Computed values

r2SCAN predicts that a Ga atom (bonded to 4 O; 3.91 Å from the defect) at interstitial H (charge +1; as a hydroxyl; nearest metals In at 2.6 Å, In at 2.6 Å, Ga at 2.8 Å, Zn at 3.1 Å and In at 3.1 Å) in low-density a-InGaZnO4 (ρ = 5.53 g/cm³) (remark: not checked against measurements; a learned potential made the glass; includes a lasting rearrangement of the glass; without the cell's charged background, about 0.2 eV higher per unit of positive charge; with the core hole its sign may differ) has a ΔEB(Ga 1s, initial state) with respect to the pristine-film Ga average of 0.19 eV and a defect-induced initial-state shift in the Ga 1s binding energy of the same atom of -0.06 eV.